First-principles data

When an O atom (neighbours Zn at 1.89 Å (which has 5 O), Zn at 1.95 Å (3 O), In at 2.05 Å (6 O); 2.84 Å from the defect) at an O vacancy holding two H (charge 0; as two H on metals; the missing O was bonded to 3 In and 1 Zn; nearest metals In at 2.1 Å, In at 2.3 Å, Zn at 2.3 Å, In at 2.4 Å and Zn at 2.9 Å) in InGaZnO<sub>4</sub> in the amorphous state is calculated with LAK on r²SCAN geometries (remark: such values missed their lab check; a learned potential made the glass; includes a lasting rearrangement of the glass), the quadrupole coupling C_Q of ¹⁷O is 4.18 MHz and the field-gradient asymmetry η is 0.59.